Simulation summary

According to r²SCAN, Mo substituting for Cr in Cu4CrSe4 (I-42m) (1 in 4) (remark: doubtful: it includes the strain energy of another functional's geometry) has a substitution energy of 0.43 eV.
According to SevenNet-l3i5 (machine-learned potential), the Ga_Mg[0] defect in Au4 Ga2 Mg2 Sr3 (#164) (33-atom simulation cell, with respect to the elemental phases) has a formation energy of 0.20 eV.
According to rVV10, Zr3TaTe8 (R-3m) has a formation energy of -0.67 eV per atom.
At the HSE level, the Mg_In[0] defect (next to 1 Al, 4 In and 7 Mg) in Al1 In6 Mg5 (#71) (36-atom simulation cell, with respect to the elemental phases) (remark: doubtful: it includes the strain energy of another functional's geometry) shows a formation energy of 0.00 eV.